Simulation summary

LaAgO in P4/nmm by DFT (PBEsol) => K$_{0}$ 67 GPa
RhPt$_{2}$Sn in P4/mmm by PET-OMat-S (machine-learned potential) => min. optical phonon freq. at Γ (imag. as negative) 86.27 cm^-1
Ba$_{3}$MoO$_{6}$ in C2/m by r2SCAN meta-GGA => min. optical phonon freq. at Γ (imag. as negative) 68.36 cm^-1, ε$_{∞}$ (isotropic average) 4.468, direction-averaged n(0) 2.114
ErSeF in P4/nmm by SevenNet-0 (machine-learned potential) (remark: without LO-TO splitting) => highest optical phonon frequency at Γ 278 cm^-1
rock-salt CaO in Fm-3m by r2SCAN meta-GGA => unit cell dimension a 4.809 Å, ρ$_{calc}$ 3.348 g/cc, mean NN distance 2.405 Å, average distance d$_{avg}$ from Ca to the 6 nearest atoms 2.405 Å [experimental value: a = 4.811 Å, density 3.4 g/cm³ (cubic, 293 K)]
Pt$_{2}$Cu$_{3}$Ni$_{3}$ in Fmmm by PBEsol+SOC (remark: doubtful: it includes the strain energy of another functional's geometry) => mixing energy relative to PtNi$_{3}$ and PtCu$_{3}$ in the Pm$\bar{3}$m structure 37.74 meV per atom
VIr in Pmma, fixed CrIr cell by DFT-LDA => DOS within ~0.2 eV of E$_{F}$ 1.220 states/eV per atom, mean Fermi velocity ⟨v$_{F}$⟩ 3.063 10⁵ m/s
IrRu7 in Fm-3m by HSE06 hybrid DFT => theoretical bandgap energy 0.00 eV
Ag$_{2}$MnSnSe$_{4}$ in I$\bar{4}$2m by DFT (PBEsol) => DOS within ~0.2 eV of E$_{F}$ 0.176 states/eV per atom, spin polarization P close to the Fermi level 26.98 %, highest spin magnetic moment among all atomic sites 4.077 μ_B
BaHfAs$_{2}$O$_{8}$ in C2/m by vdW-DF2 => conduction-band effective mass 0.50 m₀
BSCl in P2$_{1}$/m by r²SCAN+rVV10 (remark: doubtful: it includes the strain energy of another functional's geometry) => ΔE$_{f}$ -0.77 eV per atom
stannite-type Cu$_{2}$CdSnTe$_{4}$, +2.25% [100] uniaxial strain by r²SCAN+rVV10 => energy relative to the unstrained structure 1.668 meV per atom, σ$_{uniaxial}$ (tensile > 0) 0.817 GPa